First-principles data

We ran r²SCAN on interstitial H in amorphous InGaZnO4 (cooling rate of 270 × 10¹² K/s) (charge -1, as a hydroxyl whose O is bonded to Ga at 1.83 Å, with the next O 2.31 Å from H) (remark: a learned potential made the glass; this method's wavenumbers just missed their lab check) and found that its ν_O-H (harmonic) is 3703 cm⁻¹, its oxygen–hydrogen bond length is 0.969 Å and its Bader charge of H is 0.58 e.